[r2SCAN+rVV10] amorphous ZrSiO4, reaction Si-O + H2 → Si-H + H-O of one molecule with one Si-O bond, at one 1.67 Å bond picked for a low product, with the attacked Si bonded to 4 O, and the leaving O to 1 Si and 2 Zr at angles of 98° and 105° to the bond (remark: this method missed its lab check on reaction energies; a learned potential made the glass; the search is unsure in glasses with a metal): free energy of reaction (each gas at 1 bar, 25 °C) = 1.03 eV, free energy of reaction (each gas at 1 bar, 400 °C) = 1.51 eV, free energy of reaction (each gas at 1 bar, 900 °C) = 2.16 eV